DFT results

compound; system; theory; remark; enthalpy change from the free reactants at 298 K [kJ/mol]
reactant complex of the gas-phase protolysis Al(CH3CH(CH3)O)(CH3)2 + CH3CH2OH → Al(CH3CH2O)(CH3)2 + CH3CH(CH3)OH; S = 0; r2SCAN-D4//ωB97X-D3(BJ); not checked against measurements; -88.8
gas-phase ligand-exchange intermediate for MoCl5 + Al(N(CH3)2)3 → Mo(N(CH3)2)Cl4 + Al(N(CH3)2)2Cl; 2S+1 = 2, both reacting bonds (old and new) present; r2SCAN-D4//ωB97X-D3(BJ) (ωB97X-V for some structures); not checked against measurements; -159.6
product complex for the gas-phase ligand-exchange reaction RuF5 + Al(C2H5)3 → Ru(C2H5)F4 + Al(C2H5)2F; total spin 3/2; PBE0-D3(BJ)//ωB97X-D3(BJ) (ωB97X-V for some structures); not checked against measurements; -498.3
the reactant complex of the gas-phase protolysis HfF4 + (CH3)3CNH2 → Hf((CH3)3CNH)F3 + HF; singlet; ωB97M-V//ωB97X-D3(BJ); not checked against measurements; -113.1
prereaction complex for the ligand exchange ScBr3(g) + SiCl4(g) → ScBr2Cl(g) + SiBrCl3(g); S = 0; ωB97M-V//ωB97X-D3(BJ); not checked against measurements; -52.5
the product complex of the gas-phase ligand exchange Pt(acac)2 + SiH2I2 → Pt(acac)I + SiH2IOC(CH3)(CHC(CH3)(O)); "singlet; acac: acetylacetonate"; ωB97M-V//ωB97X-D3(BJ); not checked against measurements; -155.3
intermediate of the gas-phase ligand exchange Rh(acac)(cod) + AlH(CH3)2 → RhH(cod) + Al(acac)(CH3)2; "singlet, with both the old and the new bonds; acac: acetylacetonate, cod: 1,5-cyclooctadiene"; r2SCAN-D4//ωB97X-D3(BJ); not checked against measurements; -144.4